Calculated properties

Ta4V4Pd (Cm, monoclinic) was studied in HSE06, where its formation energy from the elements equals -0.11 eV per atom.

Hf4NiSi (P4/mcc) was studied in r2SCAN, where its a equals 6.477 Å and its unit-cell edge length c equals 5.210 Å.

The (10-10) face of Mg3IrCu2 (P-3m1, trigonal) (3.8-Å-thick slab) was studied in PBEsol, where its vacuum work function equals 3.10 eV.

A neutral palladium vacancy (VPd) in Pd2NiZn (P4/mmm, tetragonal) (32-atom supercell, referenced to the pure elements) was studied in r2SCAN (remark: doubtful), where its defect formation enthalpy ΔH_f equals 1.15 eV.

Within TM, barium incorporated on the niobium sublattice (BaNb) in fergusonite yttrium niobate (C2/c, monoclinic) (1 in every 4 substituted) is found to have a cell spin magnetic moment of 3 μB and a highest spin moment of any atom of 0.559 μB.

Within PET-OMAD-S (machine-learned potential), the (110) surface of Sr2OsH6 (Fm-3m) (5.3 Å film) is found to have a surface energy σ of 0.62 J m-2.

Within PBEsol+D3(BJ), a neutral In vacancy (site 5 of 5) in In5GaP2As4 (P3m1) (48-atom cell, from the pure elements) (remark: doubtful: it includes the strain energy of another functional's geometry) is found to have a defect formation enthalpy ΔH_f of 3.30 eV.

Co4Pd8Ni3Pt (R3m) was studied in r2SCAN, where its total magnetic moment per atom equals 0.82 μ_B/atom.

Sr substituting for La in La2Ni2GeAs (P-6m2) (1 in 8) was studied in vdW-DF3-opt1, where its DOS within ~0.4 eV of E_F equals 0.733 states/eV per atom.

Within r2SCAN, the (0 0 1) face of Sc5S2 (C2/c, monoclinic) (12.4-Å-thick slab) is found to have a surface energy σ of 1.31 J m-2.

Within HSE06, Ag2La4HgSn (Pmmm, orthorhombic) is found to have a DOS within ~0.4 eV of E_F of 0.740 states/eV per atom, a polycrystalline shear modulus in the Voigt-Reuss-Hill approximation of 20.38 GPa, a Young's modulus (Voigt–Reuss–Hill average) of 54.04 GPa, a frequency of the highest optical mode at Γ in the computed cell of 138.2 cm⁻¹, a Poisson's ratio from the Hill-averaged bulk and shear moduli of 0.326 and an isotropic aggregate V_P of 3.197 km s⁻¹.

A neutral Pd vacancy (site 4 of 5) in WMnPd14 (P4/mmm) (32-atom cell, from the pure elements) was studied in HSE06 (remark: doubtful: it includes the strain energy of another functional's geometry), where its defect formation enthalpy ΔH_f equals 1.37 eV.

The (1 1 0) face of Y2NiIn (P4/mmm, tetragonal) (4.8-Å-thick slab) was studied in PBEsol, where its vacuum work function equals 3.23 eV.

The (11-20) face of Rb4SeTe (R-3m, rhombohedral) (8.7-Å-thick slab) was studied in r2SCAN, where its ionization potential (IP) equals 3.60 eV.

Within HSE06, a neutral boron vacancy (VB) in Ti2TaB6 (P-31m, trigonal) (27-atom supercell, referenced to the pure elements) (remark: doubtful: it includes the strain energy of another functional's geometry) is found to have a defect formation enthalpy ΔH_f of 1.80 eV.

Within r2SCAN, the (1 1 0) face of YZr2Ga (Cmcm, orthorhombic) (8.3-Å-thick slab) is found to have a DOS within ~0.2 eV of E_F of 1.004 states/eV per atom.

W2TiSiC4 (P3m1) was studied in HSE06 (remark: doubtful: the average over energy may be far from the value at the Fermi level itself, and can even change the other way), where its DOS within ~0.4 eV of E_F equals 0.317 states/eV per atom.

Within r2SCAN, InAl3B2P6 (P1, triclinic) is found to have an a of 3.657 Å, a length of lattice vector b of 6.181 Å and a unit-cell edge length c of 9.781 Å.

Ga2SSe2 (Cm, monoclinic) was studied in rSCAN, where its CBM effective mass equals 0.20 m₀.

The (1 1 0) face of NbRh (Pmma, orthorhombic) (5.1-Å-thick slab) was studied in HSEsol, where its vacuum work function equals 4.08 eV.

Within PBEsol, the (100) surface of CoGe (Pnma) (5.4 Å film) is found to have a total magnetic moment per atom of 0.49 μ_B/atom.

Sn substituting for Pb in MgPbF6 (R-3) (1 in 4) was studied in MACE-MPA-0 (machine-learned potential), where its substitution energy equals -3.06 eV.

Iridium incorporated on the phosphorus sublattice (IrP) (site 1 of 5) in BeP2 (beryllium diphosphide) (C2/c, monoclinic) (1 in every 16 substituted) was studied in SevenNet-l3i5 (machine-learned potential), where its substitution energy equals 1.59 eV.

Within r2SCAN, the (100) surface of Sc2MoSi2 (P4/mbm) (6.7 Å film) is found to have a vacuum work function of 3.69 eV.

A neutral rhodium vacancy (VRh) in CaMg2Rh (Cmcm, orthorhombic) (32-atom supercell, referenced to the pure elements) was studied in HSE06 (remark: doubtful: it includes the strain energy of another functional's geometry), where its defect formation enthalpy ΔH_f equals 1.67 eV.

Within SevenNet-0 (machine-learned potential), wurtzite-stannite Ag2HgSnS4 is found to have a cell volume per atom of 25.6 Å^3/atom.

The (11-20) face of Zn2InSb2 (P-3m1, trigonal) (8.6-Å-thick slab) was studied in PBEsol, where its DOS within ~0.2 eV of E_F equals 0.371 states/eV per atom.

Co3Ni3Cu4 (P3m1, trigonal) was studied in r2SCAN+rVV10, where its DOS within ~0.4 eV of E_F equals 0.701 states/eV per atom, its degree of spin polarisation around E_F equals -54.47 % and its highest spin moment of any atom equals 1.975 μB.

The (010) surface of CaRhZn (Pnma) (6.6 Å film) was studied in r2SCAN, where its surface energy σ equals 1.09 J m-2.

SnGeSTe (Pm, monoclinic) was studied in rVV10, where its m_h* (harmonic average over directions) equals 0.274 m₀, its polycrystalline shear modulus in the Voigt-Reuss-Hill approximation equals 15.79 GPa, its Young's modulus (Voigt–Reuss–Hill average) equals 39.55 GPa and its Poisson's ratio from the Hill-averaged bulk and shear moduli equals 0.252.

Within HISS+SOC, the (1 0 0) face of Hg2Zn3S5 (Imm2, orthorhombic) (5.9-Å-thick slab) (remark: doubtful: it includes the strain energy of another functional's geometry) is found to have a surface energy σ of 0.41 J m-2.

Within SevenNet-0 (machine-learned potential), the (1 0 0) face of Zr2MoGe2 (P4/mbm, tetragonal) (6.8-Å-thick slab) is found to have a surface energy σ of 1.99 J m-2.